Calculated properties

Sc3NiAu2 (P4/mmm) by PET-OMat-S (machine-learned potential) => B0 104 GPa
LiHfRhGe (F-43m) by PET-OMAD-S (machine-learned potential) => B0 144 GPa
CdHg2ZnTe4 (Cm) by Stillinger-Weber (force field) => B0 45 GPa
KAsF6 (R-3) by PBEsol => B0 3 GPa